{"compound": "rock-salt RbI", "space_group": "Fm-3m", "system": "at 4.5 GPa", "method": "DFT (PBEsol)", "calculated minimum vertical band gap [eV]": 4.321, "lab value": "RbI (Fm-3m) at ambient pressure: band gap = 6.24 eV (from Wannier series limit, n=1 and 2 lines, optical exciton series)"}